Calculated properties

Task: estimate the result of a mean-field microkinetic model on optB88-vdW//rev-vdW-DF2 (worse than guessing on published processes) for thermal atomic layer deposition of RuSi from sequential pulses of RuH2(PF3)4, SiHCl3 and H2 on the Ru/Si-terminated (110) surface of CsCl-type RuSi (doses: 10 Pa for 2 s then 100 Pa for 10 s then 100 Pa for 10 s, with 5 s purges) (remark: this model missed its lab check; growth from the precursor alone may be false; self-limited growth, off the film's composition, with solid RuP favoured; growth that counts as self-limited may still rise with the dose).
Answer: net number of Ru atoms deposited per unit area per cycle at 300 °C 8.2 atoms/nm²

Q: What does a mean-field microkinetic model on rev-vdW-DF2 (worse than guessing on published processes) give for thermal ALD of Ru on Ru(10-15) using Ru(dmbd)(CO)3 and O3 (doses: 10 Pa for 2 s then 100 Pa for 10 s, with 5 s purges, dmbd: 2,3-dimethylbutadiene) (remark: this model missed its lab check; every site acts as a step edge in the model; the precursor already loosens a ligand as it lands; the model has no sink for the precursor's carbon, so any that stays limits growth; saturation is unsure, as dense layers rebuild the surface; self-limited growth)?
A: The net number of Ru atoms deposited per unit area per cycle at 100 °C is 2.5 atoms/nm², the net number of Ru atoms deposited per unit area per cycle at 200 °C is 7.7 atoms/nm², the net number of Ru atoms deposited per unit area per cycle at 300 °C is 4.9 atoms/nm² and the net number of Ru atoms deposited per unit area per cycle at 400 °C is 4.4 atoms/nm².